{"formula": "Janus PtSSe", "case": "nanosheet, layer count 3", "xc": "PBE+D3(BJ)", "remark": "doubtful", "work function [eV]": 5.59}
{"formula": "In6TeSSe4", "sg": "Cm", "case": "sheet, 1 layer", "xc": "PBE+D3(BJ)", "mean distance to the nearest neighbour [Å]": 2.677, "height between the outermost atoms [Å]": 12.44, "lattice constant a [Å]": 4.099, "lattice constant b [Å]": 11.53}
{"formula": "AlSe", "sg": "C2/m, no. 12", "case": "nanosheet, layer number N = 1", "xc": "r²SCAN+D4", "mean electron effective mass [m_e]": 0.35}
{"formula": "RbHg2", "sg": "Imma", "case": "(100) surface, 10.6 Å film", "xc": "PBEsol", "surface energy [J/m2]": 0.28}